Calculated properties

Within r²SCAN+rVV10, substitutional Sc on the vanadium site in zircon-type YVO4 (site fraction 1/6) is found to have a net spin magnetisation per cell of 2 μ_B and a maximum site-projected spin moment of 0.386 μ_B.